## HgSiSe (#11)
PET-OMat-S (machine-learned potential) results
remark: doubtful: it relaxed to a cell whose proportions differ from the given one's by over 8%
frequency of the lowest Γ-point optical mode (negative values denote imaginary frequencies): 21.44 1/cm

## Hf3ZrO8 (R-3m)
MACE-MPA-0+D3(BJ) (machine-learned potential) results
frequency of the lowest Γ-point optical mode (negative values denote imaginary frequencies): 78.03 1/cm

## Cd2Hg4Se3Te3 (P3m1)
r²SCAN results
frequency of the lowest Γ-point optical mode (negative values denote imaginary frequencies): 14.96 1/cm

## C10H2I2O2S2 (#14), external pressure of 1.5 GPa
r²SCAN+D3(BJ) results
frequency of the lowest Γ-point optical mode (negative values denote imaginary frequencies): 14.06 1/cm

## SrAu2P2 (#139)
PET-OMat-S (machine-learned potential) results
frequency of the lowest Γ-point optical mode (negative values denote imaginary frequencies): -69.20 1/cm

## ordered Sc2S1.5Te1.5 (#8)
PET-OMat-S+D3(BJ) (machine-learned potential) results
frequency of the lowest Γ-point optical mode (negative values denote imaginary frequencies): 47.83 1/cm

## Ba2BiCl (#166)
PET-OMAD-S (machine-learned potential) results
frequency of the lowest Γ-point optical mode (negative values denote imaginary frequencies): 66.81 1/cm

## ZnMnO3 (#63)
PBEsol results
frequency of the lowest Γ-point optical mode (negative values denote imaginary frequencies): -74.22 1/cm